Calculated properties

compound; case; theory; remark; result
interstitial O near the interface of amorphous Al2O3 on amorphous InGaZnO4; 5.0 Å into the amorphous Al2O3 from interface 2, bonded to 1 O at charge +2, bonded to 3 Al at charge -2; HSE06; "one site in one model; a metastable level; not converged with the cell's size; its depth differs with its charge; this method missed its lab check"; "defect level (0/-1) above EV of a-InGaZnO₄ 2.41 eV; thermodynamic transition level (0/-1), energy below the conduction band minimum of amorphous InGaZnO₄ 0.21 eV; defect level (0/-1) above EV of a-Al₂O₃ 2.11 eV; thermodynamic transition level (0/-1), energy below the conduction band minimum of amorphous Al₂O₃ 3.33 eV; defect level (-1/-2) above EV of a-InGaZnO₄ 1.86 eV; thermodynamic transition level (-1/-2), energy below the conduction band minimum of amorphous InGaZnO₄ 0.77 eV"
a Si vacancy with added H near the interface of amorphous SiO2 on amorphous InGaZnO4; 1.8 Å into the amorphous SiO2 from interface 1; HISS; "one site in one model; a metastable level in HSE06; includes a wider rearrangement of the stack; the same calculation in HSE06 missed its lab check"; "defect level (+1/0) above EV of a-InGaZnO₄ 2.86 eV; defect level (0/-1) above EV of a-InGaZnO₄ 2.17 eV"